Simulation summary

Compound	Case	Functional	Remark	Integrated IR absorption intensity per cell, polarised along the surface normal [km/mol]
α-cristobalite SiO2(101) with 4.9 single silanols per nm²	band of the symmetric C-H stretch of CH3 bonded to C (one mode per cell) at the reacting site after the step O-MoCl4* + BEt3 → O-MoEtCl3* + BEt2Cl (earlier: MoCl5 binds at O-H and loses Cl as HCl), 1.6 nm² cell	PBEsol	not checked against measurements; the product may have lower forms	0.3